First-principles data

[r²SCAN+rVV10] N2H4 adsorbed on hydroxylated monoclinic HfO2(001), with 7.6 bridging OH per nm², coverage 0.95 per nm², intact: shortest bond from adsorbate N to surface Hf = 2.46 Å, shortest hydrogen bond (N-H···O, from the adsorbate's H to the acceptor) = 1.81 Å, largest change in N-N bond length on adsorption = 0.011 Å, largest change in N-H bond length on adsorption = 0.011 Å